Computed values

Crystal; Symmetry; System; Method; Remark; ΔEf [eV]
Ge2Rh3Zr; P63/mmc; neutral O interstitial (O_i), 36-atom cell, from the pure elements; hybrid DFT (HSE06); doubtful: it includes the strain energy of another functional's geometry; -1.27
Ag3Al3Cu2; P3m1; neutral Cu on the Al site (Cu_Al) (next to 3 Ag and 9 Al), 32-atom cell, from the pure elements; DFT (r2SCAN); -; -0.19
AlCo2Ge; P4/mmm; neutral vacancy on the Ge sublattice (V_Ge), 32-atom cell, from the pure elements; DFT-LDA; doubtful: it includes the strain energy of another functional's geometry; 1.75
Fe5Ni6Si; C2/m; neutral Ni vacancy (next to 6 Fe, 4 Ni and 2 Si), 24-atom cell, from the pure elements; hybrid DFT (HSE06); doubtful: it includes the strain energy of another functional's geometry; 1.61
ordered Mg0.875Zn0.125O; Cm; neutral O self-interstitial (O_i), 32-atom cell, from the pure elements; DFT (r2SCAN); -; 1.45
Mg4SnSiO8; C2/m; neutral O vacancy (next to 3 Mg and 1 Si), 28-atom cell, from the pure elements; optB88-vdW; doubtful: it includes the strain energy of another functional's geometry; 6.76
NbS8Ta2W; P-6m2; neutral H interstitial (H_i), 36-atom cell, from the pure elements; HSE06+D3(BJ); doubtful: it includes the strain energy of another functional's geometry; -0.76
Cd2SnS2Se; P3m1; neutral S-on-Sn antisite, 24-atom cell, from the pure elements; DFT-LDA; doubtful: it includes the strain energy of another functional's geometry; 1.62